First-principles data

hexagonal Zr6MnTe2 (P-62m, no. 189); r²SCAN; plasma frequency: 2.47 eV; Fermi velocity vF (rms): 2.98 ×10⁵ m/s; ρ0λ product: 26.1 ×10⁻¹⁶ Ω m²; lowest Drude plasma frequency: 1.57 eV; highest plasma frequency ωp in any direction: 3.65 eV; best-axis ρλ: 12.6 ×10⁻¹⁶ Ω m²
trigonal cesium hexachloroprotactinate(IV) (P-3m1, no. 164); r2SCAN+rVV10; Pa spin moment magnitude (with SOC): 0.85 Bohr magnetons; spin contribution to the total magnetic moment with SOC: 0.94 μB per formula unit
tetragonal Sc4Zr5 (I4/mmm, no. 139); r²SCAN; mean atoms-in-molecules (AIM) charge on Sc: 1.03 e; mean atoms-in-molecules (AIM) charge on Zr: -0.81 e
tetragonal ordered Sr0.5Ca0.5Si2 (I-4m2, no. 119); r²SCAN; mean atoms-in-molecules (AIM) charge on Sr: 1.32 e; mean atoms-in-molecules (AIM) charge on Ca: 1.38 e; mean atoms-in-molecules (AIM) charge on Si: -0.68 e
hexagonal Y3Pt2AuZn3 (P-62m, no. 189); r²SCAN; N(EF): 0.65 per eV per atom
tetragonal ZrTaVO6 (P42nm, no. 102); r2SCAN+U; average spin moment per V atom including induced moments: 2 Bohr magnetons
tetragonal ScPd5Ag2 (I4/mmm, no. 139); r²SCAN; mean atoms-in-molecules (AIM) charge on Sc: 1.67 e; mean atoms-in-molecules (AIM) charge on Pd: -0.38 e; mean atoms-in-molecules (AIM) charge on Ag: 0.11 e
monoclinic ordered Mg0.5Zn0.5Zr (Cm, no. 8); r²SCAN; color coordinate L*: 80; CIE a*: -1; color parameter b*: 3; CIE 1976 a,b chroma: 4
monoclinic sodium yttrium bromide (P21/c, no. 14); r2SCAN+rVV10; elastic stiffness C11: 29.9 GPa; elastic stiffness C12: 16.4 GPa; elastic stiffness C13: 12.4 GPa; elastic stiffness C22: 44.5 GPa; elastic stiffness C23: 13.8 GPa; elastic stiffness C33: 35.6 GPa
rhombohedral Cs2UHfS6 (R-3m, no. 166); r2SCAN+rVV10; mean atomic volume: 28 Å³/atom
MgIrAs (Pnma); r²SCAN; mean Bader basin volume V_Bader of Mg: 5.8 Å³; mean Bader basin volume V_Bader of Ir: 24.1 Å³; mean Bader basin volume V_Bader of As: 19.3 Å³
tetragonal ZrRuIn5 (P4/mmm, no. 123); r²SCAN; elastic stiffness C11: 160 GPa; elastic stiffness C12: 51.2 GPa; elastic stiffness C13: 74.5 GPa; elastic stiffness C33: 147 GPa; elastic stiffness C44: 44.1 GPa; elastic stiffness C66: 35.3 GPa
triclinic Cr2NbV3(PO4)6 (P1, no. 1); r2SCAN+U; bulk modulus divided by modulus of rigidity: 2.48; longitudinal sound velocity: 7.83 km/s; vt: 4.01 km/s; mean sound velocity vm: 4.49 km/s; Debye temperature TD: 576 K; minimal lattice thermal conductivity (k_min): 1.6 W/(m K)
TiTa3In2C2 (P3m1); r²SCAN; reflectance dip wavelength: 570 nm; R at the reflectance dip: 44 %
triclinic Cr2TcAsO6 (P1, no. 1); r2SCAN+U; average spin moment per Tc atom including induced moments: 3 Bohr magnetons
triclinic RbCu2OsCl8 (P-1, no. 2); r²SCAN; average spin moment per Cu atom including induced moments: 0.43 Bohr magnetons; average spin moment per Os atom including induced moments: 2.11 Bohr magnetons